First-principles data

[OFR2] V2MoN3 in R32, no. 155: density of states N(E) averaged over approximately EF ± 0.4 eV = 0.407 states/eV per atom, formation energy referenced to the P-6m2 phases of MoN and VN = -36.76 meV/atom
[MACE-MPA-0 (machine-learned potential)] CsK2Br3 in Immm, at 6 GPa: atomic volume = 32 A^3/atom
[optB88-vdW] Ir3PtGa4 in P4/mmm, no. 123: calculated electronic band gap = 0.0 eV
[r2SCAN] TiAs in P63/mmc, at 2.5 GPa: electron-phonon resistivity at 300 K = 34 μΩ-cm
[PET-OMat-S+D3(BJ) (machine-learned potential)] Te4As3PI4 in P3m1, no. 156, [1-100] axis strained uniaxially by +2.4% (remark: without LO-TO splitting): highest optical phonon frequency at Γ = 258 cm⁻¹
[PET-OMAD-S (machine-learned potential)] ordered Mg0.5Zn0.5S in R-3m, no. 166: atomic volume = 22 A^3/atom
[r2SCAN] ZnGa2Se2 in R-3m, no. 166: formation energy = -0.3 eV/atom
[r²SCAN+D4] BaAlGaB2O7 in R3, no. 146, [11-20] axis strained uniaxially by +2.4%: energy relative to the unstrained structure = 2.583 meV/atom, axial stress under uniaxial loading (tensile positive) = 2.825 GPa
[optB88-vdW] wurtzite ZnS in P63mc, -0.8% uniaxial strain along [11-20]: energy relative to the unstrained structure = 0.379 meV/atom, axial stress under uniaxial loading (tensile positive) = -0.788 GPa
[PBEsol] TaRhRu2 in I-4m2, no. 119, lattice fixed to that of TaRhCu2: product of resistivity and electron mean free path in the ab plane = 6.298 10⁻¹⁶ Ω m², product of resistivity and electron mean free path along the c direction = 6.869 10⁻¹⁶ Ω m²
[SevenNet-l3i5 (machine-learned potential)] Hf4PdHg in P4/mmm, no. 123 (remark: without LO-TO splitting): highest optical phonon frequency at Γ = 152 cm⁻¹
[r2SCAN] ordered Cs0.25Rb0.25K0.5Br in P2/m, no. 10, lattice fixed to that of CsRbK2Cl4 (remark: without LO-TO splitting): highest optical phonon frequency at Γ = 163 cm⁻¹